{"formula": "amorphous Al2O3 with 7.2 OH per nm²", "case": "reaction O-H* + HfCl4 → O-HfCl3* + HCl at a full inhibitor layer of ethanol (bound by EtOH + OH* → C2H5O* + H2O; 5.4 per nm²), less one molecule per cell,, 1.11 nm² cell", "xc": "r2SCAN+rVV10", "remark": "not checked against measurements; one patch of a glass that a learned potential made; the slab has a lower form", "apparent barrier (transition state vs. separated reactants) [eV]": -0.54, "activation barrier relative to the adsorbed state [eV]": 0.96, "ΔE_TS = E_TS(with inhibitor) − E_TS(without inhibitor), best site on each surface [eV]": 1.15, "E(adsorbed products) − E(separated reactants) [eV]": -0.56, "E(separated products) − E(separated reactants) [eV]": -0.85}
{"formula": "clean (110) surface of molybdenum", "case": "bis(tert-butylimido)bis(dimethylamido)molybdenum adsorbed on a full inhibitor layer of butanal (bound by butanal → C4H7O* + ½ H2; 5.9 per nm²), less one molecule per cell,, in-plane cell area 1.54 nm²", "xc": "r2SCAN+rVV10", "minimum distance between hydrogen atoms of the molecule and hydrogen atoms of the inhibitors [angstrom]": 2.19, "vertical position of the precursor's Mo atom relative to the topmost non-hydrogen atom of the unperturbed layer, positive above [angstrom]": 3.1, "Bader net charge of the adsorbate [e]": 0.01}
{"formula": "the gas-phase dissociative electron attachment e⁻ + ZrCl(NH2) → Zr(NH2) + Cl⁻", "xc": "B2GP-PLYP-D3(BJ)//ωB97X-D3(BJ)", "remark": "not checked against measurements; a ground state's spin is unsure; spin-contaminated", "thermochemical threshold at 0 K [eV]": 1.72}
{"formula": "2H-aluminum nitride", "case": "interstitial K diffusion, path: the lowest for long-range travel within one plane, charge +1", "xc": "DFT (PBEsol)", "remark": "depends on the cell's size; a rival form or path lies close; not checked against measurements", "lowest principal value of the elastic dipole difference, saddle point minus orientation-averaged ground state (positive = expansive) [eV]": -5.4, "intermediate principal component of the activation elastic dipole, saddle point minus orientation-averaged ground state (positive if it expands the crystal) [eV]": 11.4, "largest eigenvalue of ΔP_ij = P_ij(saddle) − ⟨P_ij(ground state)⟩ averaged over orientations (positive for lattice expansion) [eV]": 12.8}
{"formula": "3C polytype of SiC (F-43m) with antimony substituting for 3.12% of the carbon at a dopant density of 1.5×10²¹ cm⁻³", "case": "periodic dopants in the neutral charge state, lattice vectors of the r2SCAN-relaxed undoped host, spin-orbit effects omitted", "xc": "TASK on r2SCAN geometries", "remark": "the same calculation in HSE06 missed its lab check", "m*_e,opt of the undoped host in the RBA at matched carrier density [m_e]": 0.348, "ħω_p (unscreened, undoped host in the RBA, equal electron density) [eV]": 2.45}
{"formula": "aqueous species SbF(OH)5⁻", "case": "octahedral structure, 2S + 1 = 1", "xc": "B3LYP-D4/C-PCM with no outer waters", "largest harmonic wavenumber [cm⁻¹]": 3775}
{"formula": "cobalt disilicide (CoSi2)", "sg": "Fm-3m", "case": "freestanding 1.23 nm thick membrane with (111) surface orientation, made, 12 atomic layers, Si termination top and bottom, bulk-truncated d_12(Si–Co) = 0.77 Å, ordered F adatoms (8.2 nm⁻²) on the top face only, 300 K, I ∥ [10-1]", "xc": "PBEsol on rescaled r2SCAN geometries", "remark": "not checked against measurements", "ballistic conductance per unit width for a Fermi level shift of -0.2 eV [G₀/nm]": 12.1, "ballistic conductance per unit width for a Fermi level shift of -0.1 eV [G₀/nm]": 12.2, "ballistic conductance per unit width for a Fermi level shift of +0.1 eV [G₀/nm]": 10.1, "ballistic conductance per unit width for a Fermi level shift of +0.2 eV [G₀/nm]": 8.58}
{"formula": "RhSi", "sg": "Pnma", "case": "antisite disorder, long-range order parameter 0.90, where 1 is ordered and 0 random", "xc": "LDA on PBEsol geometries", "remark": "a cell changed shape, which a film might not allow", "Fermi-level DOS per atom [states/(eV atom)]": 0.36, "per-atom energy increase over the pristine crystal [eV/atom]": 0.130}
{"formula": "gas-phase dissociation Ni(EtCp)F⁺ → Ni(EtCp)⁺ + F", "xc": "ωB97M-V//ωB97X-D3(BJ)", "remark": "not checked against measurements; spin-contaminated; a ground state's spin is unsure", "dissociation energy D_0 [eV]": 3.64}
{"formula": "amorphous mixed oxide of indium, gallium and zinc in the atomic proportions 1:1:4", "case": "interstitial H (charge 0; with a neutral H atom or a hole on O)", "xc": "HSE06 on r2SCAN geometries", "remark": "not checked against measurements; a learned potential made the glass; such forms are almost never the stable ones; most sites ionize in HSE06", "standard deviation of the full EPR spectrum due to In, Ga and H hyperfine coupling, averaged over 8 sites [mT]": 18.9, "σ of the entire EPR pattern (In, Ga and H hfs), min of 8 sites [mT]": 13.5, "highest root-mean-square width of the overall ESR hyperfine envelope from In, Ga and H nuclei among 8 sites [mT]": 39.9, "spread in overall ESR rms width from combined In, Ga and H hfs (1σ over 8 sites) [mT]": 8.7}
{"formula": "SiOCH, modeled as methylated amorphous SiO2 with 2.8 Si-CH3 and 1.4 OH per nm²", "case": "reaction PH3 → PH2* + H* (with the H going to the surface's O, opening one of the surface's Si-O bonds), surface cell area 1.45 nm², p = 10 Pa", "xc": "transition-state theory on optB88-vdW//r2SCAN+rVV10", "remark": "r2SCAN+rVV10 missed its lab check on sticking probabilities; a lower path may exist; one patch of a glass that a learned potential made; the product can fall back, so it assumes a further step that takes 1 s; the slab may have a lower form; with estimated vibrations", "log10 of the net turnover frequency in s⁻¹ at 150 °C, neglecting competing reactions": -29.4, "log10 of the net turnover frequency in s⁻¹ at 250 °C, neglecting competing reactions": -26.3, "log10 of the net turnover frequency in s⁻¹ at 350 °C, neglecting competing reactions": -24.1, "log10 of the net turnover frequency in s⁻¹ at 450 °C, neglecting competing reactions": -22.6}
{"formula": "Ti_6 on single-layer MoS2", "case": "most stable three-dimensional or standing geometry", "xc": "r2SCAN+rVV10", "shortest Ti-Ti distance in the cluster [angstrom]": 2.51, "shortest interatomic distance to S in the surface [angstrom]": 2.27, "total Bader charge of the cluster [e]": 4.34, "cluster net spin magnetic moment from Hirshfeld analysis [μ_B]": 4.0, "adhesion energy of the cluster to the support, without cluster relaxation energy (positive = attractive) [eV]": 10.25}
{"formula": "reaction Ru(Cp)* → Ru(cyclo[CCHCHCHCH])* + H* on Ru(0001) precovered with 3.9 CN per nm²", "case": "slab cell with a surface area of 1.02 nm²", "xc": "r2SCAN+rVV10//rev-vdW-DF2", "remark": "the same calculation in rev-vdW-DF2 missed its lab check on clean surfaces' barriers; it binds differently on the clean surface", "transition-state destabilisation relative to the clean surface, both energies referenced to the gas (positive = less stable) [eV]": -0.20}
{"formula": "thermal ALD of Rh on Rh(111) from RhH(PF3)4, then CH3CH2I, then H2", "case": "doses: 10 Pa for 2 s then 100 Pa for 10 s then 100 Pa for 10 s, with 5 s purges", "xc": "a mean-field microkinetic model on r2SCAN+rVV10//rev-vdW-DF2 (worse than guessing on published processes)", "remark": "this model missed its lab check; the slab's lower magnetic state isn't used; no growth of Rh, with solid Rh2P favoured; that may be false, as this functional puts deposition too far uphill; the precursor alone deposits more if its residues can form a compound; a gap in growth may be false, as a full layer can jam in the model", "net Rh deposition per ALD cycle at 400 °C [atoms/nm²]": 0.00}
{"formula": "low-density non-crystalline InGaZnO4 (mass density 5.53 g/cm³)", "case": "random O atom, without defects", "xc": "r2SCAN with half a core hole", "remark": "such values missed their lab check; a learned potential made the glass", "1σ scatter in the centre of gravity of the oxygen K-edge absorption among 32 sites [eV]": 0.24, "site-averaged O K-edge NEXAFS centroid for the 4 atoms with a first coordination shell of 2 In and 1 Ga (528–548 eV window, 1 eV broadening, calibrated to the experimental peak position of ZnO) [eV]": 538.77, "center of gravity of the O K-edge absorption from 528 to 548 eV (mean of the 3 sites coordinated to 2 In, 1 Ga and 1 Zn, with 1 eV broadening, energy scale calibrated to the measured ZnO peak) [eV]": 538.70, "site-averaged O K-edge NEXAFS centroid for the 3 atoms with a first coordination shell of 2 In and 2 Zn (528–548 eV window, 1 eV broadening, calibrated to the experimental peak position of ZnO) [eV]": 538.53, "center of gravity of the O K-edge absorption from 528 to 548 eV (mean of the 8 sites coordinated to 1 In, 1 Ga and 1 Zn, with 1 eV broadening, energy scale calibrated to the measured ZnO peak) [eV]": 538.87, "center of gravity of the O K-edge absorption from 528 to 548 eV (mean of the 3 sites coordinated to 1 In, 1 Ga and 2 Zn, with 1 eV broadening, energy scale calibrated to the measured ZnO peak) [eV]": 539.01}
{"formula": "benzene adsorbed on Si(100)-(2×1), with one OH and one H on each dimer, and every OH on the same side of the row", "case": "coverage 0.85 × 10¹⁴ cm⁻², molecular state", "xc": "r2SCAN+rVV10", "shortest non-bonded adsorbate C to surface H distance [angstrom]": 2.26}
{"formula": "dissociation step *CH3CH(CH3)NCCHNC(CH3)CH3 → *CH3CH(CH3)NCCH + *CH3C(CH3)N on the (100) facet of CoSi terminated by both Co and Si", "xc": "rev-vdW-DF2", "remark": "the barrier may be too low, as DFT didn't follow the whole path", "N-C bond length in the transition state (breaking bond) [angstrom]": 2.32, "transition-state imaginary-mode wavenumber with immobile slab atoms, sign dropped [cm⁻¹]": 27, "net charge on the adsorbate at the saddle point (Bader partitioning) [e]": -2.09, "change in forward activation energy on including zero-point energy [eV]": -0.11}
{"formula": "amorphous In-Ga-Zn oxide (In:Ga:Zn = 1:4:1)", "case": "Ga atom (bonded to 5 O; 2.55 Å from the defect) at an O vacancy holding two H (charge +2; as one H on metal and a hydroxyl; the missing O was bonded to 3 Ga; nearest metals Ga at 1.8 Å, Ga at 2.4 Å, Ga at 2.8 Å, Ga at 2.9 Å and Ga at 3.1 Å)", "xc": "LAK on r2SCAN geometries", "remark": "such values missed their lab check; a learned potential made the glass", "⁷¹Ga quadrupolar coupling constant C_Q [MHz]": -5.5}
{"formula": "amorphous In-Ga-Zn oxide (In:Ga:Zn = 2:1:2)", "case": "In atom (bonded to 6 O; 3.76 Å from the defect) at an O vacancy (charge +2; the missing O was bonded to 3 In; nearest metals In at 2.5 Å, In at 2.5 Å, In at 2.5 Å, In at 3.3 Å and Zn at 3.4 Å)", "xc": "DFT (r2SCAN)", "remark": "such values missed their lab check, which had only other elements; a learned potential made the glass; includes a lasting rearrangement of the glass", "C_Q (e²qQ/h) of ¹¹⁵In [MHz]": -223, "EFG tensor asymmetry": 0.76}
{"formula": "hexagonal wurtzite Al0.67Sc0.33N with 4.17% anion-site As doping", "case": "no applied stress, one SQS realization with cell contents Al32Sc16N46As2, uniformly poled (one domain)", "xc": "hybrid DFT (HSE06)", "remark": "the same calculation in r2SCAN+rVV10 missed its lab check", "piezoelectric coefficient d33 [pm/V]": 13.1, "piezoelectric coefficient d31 [pm/V]": -4.8, "piezoelectric coefficient d15 [pm/V]": -2.7, "thin-film piezoelectric coefficient d33,f along c, substrate-clamped [pm/V]": 8.40}
{"formula": "unsupported 3-cation-layer ZrO2 (111) slab cleaved from the monoclinic P21/c phase", "case": "uncapped, lattice free to relax in plane, pre-relaxation areas", "xc": "r2SCAN+rVV10", "remark": "not checked against measurements; the k-mesh can miss a band edge", "ionization energy averaged over both surfaces [eV]": 7.21, "E_ea averaged over the two sides [eV]": 2.85, "calculated E_gap (counting any surface states) [eV]": 4.36}
{"formula": "intermediate in the aqueous oxidation of the Ge-Si bond of GeH2(SiH3)-SiH3 (a cluster model of SiGe) by HO2⁻", "case": "2 further explicit waters, etchant at 1 mol/L, multistep oxidation; at this point: with the bond whole", "xc": "ωB97M-V/SMD//B3LYP-D4", "Wiberg bond order (WBO) of the germanium–silicon bond to the leaving group": 0.69, "intrinsic atomic orbital partial charge on the central germanium atom [e]": -0.14, "leaving Si atom charge (IAO) [e]": 0.72}
{"formula": "a-InGaO (In:Ga = 1:1)", "case": "O atom (neighbours Ga at 1.85 Å (which has 4 O), Ga at 1.91 Å (4 O), Ga at 1.91 Å (4 O)), pristine, quenched model 2, 1 eV broadening, energies calibrated against the measured ZnO peak", "xc": "r2SCAN with half a core hole", "remark": "such values missed their lab check; a learned potential made the glass", "oxygen K-edge photoabsorption onset (defined by σ reaching 0.25 Mb) [eV]": 533.30, "O K-edge XAS centroid (528–548 eV) [eV]": 539.16, "location of the 1st of 2 maxima in the O K-edge absorption cross-section [eV]": 536.0, "O K-edge NEXAFS peak energy (2nd peak out of 2) [eV]": 544.7}
{"formula": "gas-phase reaction AsMe2(NHMe) → AsMe2 + NHMe", "xc": "PBE0-D3(BJ)", "length of the As-N bond to the dissociating ligand before dissociation [angstrom]": 1.852, "cumulative Wiberg-Mayer bond order of the leaving ligand to the remaining fragment": 0.92, "relaxed force constant of the bond that breaks [N/m]": 280, "net charge on the dissociating ligand in the undissociated reactant from Bader analysis [e]": -0.49, "electronic dissociation energy to unrelaxed fragments [kJ mol⁻¹]": 271}
{"formula": "monoclinic hafnia", "case": "pair made of the F interstitial and Si incorporated on the Hf sublattice, charge -1, C1 symmetry, local vibrational mode: the 4th highest of 4", "xc": "DFT (r2SCAN)", "squared amplitude of the normalised mass-weighted eigenvector on one O atom at a distance of 1.63 Å from the defect Si": 0.62, "mode kinetic energy fraction on the defect Si": 0.14, "fraction of the mode's kinetic energy on an O atom 1.60 Å from the defect's Si (larger fraction of 2 such atoms)": 0.10, "mode kinetic energy fraction on the defect F": 0.07, "proportion of the vibrational mode's kinetic energy carried by an O neighbour 1.60 Å away from the Si of the defect (lesser share of 2 such neighbours)": 0.05}
{"formula": "amorphous WO3 with 4.1 OH per nm² (a model of tungsten's native oxide)", "case": "reaction HfCp(NMe2)3 → Hf(C5H5)(NMe2)2* + NMe2* (HfCp(NMe2)3 = (cyclopentadienyl)tris(dimethylamido)hafnium), 1.46 nm² cell", "xc": "r2SCAN+rVV10", "remark": "this method missed its lab check on barriers; one patch of a glass that a learned potential made", "activation barrier relative to the adsorbed state [eV]": 0.29, "apparent barrier (transition state vs. separated reactants) [eV]": -1.50}
{"formula": "rutile-type TiO2 with 2 substitutional Y on the Ti sublattice and 1 vacancy on the O sublattice per 8-formula-unit cell", "case": "lowest arrangement found, (110) film clamped to the lattice of SnO2, space group Imm2, the ideal rutile cell's axes a ≤ b, single domain at 0 K and fixed strain", "xc": "DFT (PBEsol)", "remark": "the same calculation in r2SCAN+rVV10 missed its lab check; for one orientation of the dopants; undoped rutile TiO2 comes out much too soft", "lowest principal static dielectric constant": 14.3, "middle eigenvalue of ε_static": 65.4, "largest principal zero-frequency dielectric constant": 78.0}
{"formula": "SiBrI2 adsorbed on Si-terminated TaSi2(10-12)", "xc": "rev-vdW-DF2", "d(Si_ads–Ta_surf), shortest [angstrom]": 2.57, "d(I_ads–Si_surf), shortest [angstrom]": 3.08, "d(I_ads–Ta_surf), shortest [angstrom]": 3.10, "Br–Si bond distance in the adsorbate [angstrom]": 2.28, "longest Si–I bond in the adsorbed species [angstrom]": 2.71}
{"formula": "Al3Sc", "sg": "Pm-3m", "case": "interstitial H, most stable site, H taken from H2 gas", "xc": "PBEsol on rescaled r2SCAN geometries", "remark": "not checked against measurements", "dissolution energy neglecting zero-point vibrations [eV]": 0.53, "solution energy including r2SCAN zero-point energy [eV]": 0.58}
{"formula": "perovskite CaZrO3", "case": "(001) film at -3% biaxial strain, space group P21/m, pseudocubic axes a ≤ b, single domain at 0 K and fixed strain", "xc": "r2SCAN+rVV10 with PBEsol's Born charges and ε∞", "remark": "not checked against measurements", "orientationally averaged static dielectric constant": 34.9, "static relative permittivity along the film normal": 41.4, "static κ along the a axis": 21.0, "b-axis static k value": 42.2, "static dielectric constant along c": 41.4}
{"formula": "formation of ZnBr2⁻ and neutral ZnBr2 by DEA to gaseous [ZnBr2]2", "xc": "PBE0-D3(BJ)//ωB97X-D3(BJ)", "remark": "not checked against measurements", "thermochemical threshold at 0 K [eV]": -0.33}
{"formula": "clean (0001) surface of cobalt", "case": "tricarbonyl(trimethylenemethane)ruthenium adsorbed on a full inhibitor layer of acetic acid (bound by AcOH → C2H3O2* + ½ H2; 6.8 per nm²), in-plane cell area 1.47 nm²", "xc": "r2SCAN+rVV10", "closest O···H contact, O of the molecule to H of an inhibitor [angstrom]": 2.67, "vertical position of the precursor's Ru atom relative to the topmost non-hydrogen atom of the unperturbed layer, positive above [angstrom]": 3.9, "Bader net charge of the adsorbate [e]": -0.01}